Calculated properties

Q: What does r2SCAN meta-GGA give for NbWMo in P3m1, No. 156?
A: The mean density of states in a window of roughly ±0.4 eV centred on E_F is 0.486 states/eV per atom.

Q: What does LAK give for the (100) surface of Al3PSb2 in Imm2 (4.2 Å film)?
A: The calculated smallest direct gap is 2.147 eV.

Q: What does rev-vdW-DF2 give for LiAgReI6 in R3?
A: The lattice parameter along the a axis is 7.204 Å, the lattice parameter c is 19.54 Å, the ρ is 6.025 g/cm³, the mean nearest-neighbor separation is 2.790 Å and the avg. interlayer spacing is 6.514 Å.

Q: What does RPBE+U give for W(Mo) in wolframite-type manganese molybdate (1 in 4)?
A: The net μ_spin per cell is 0.000 μ_B and the maximum spin magnetic moment on a single atom is 4.548 μ_B.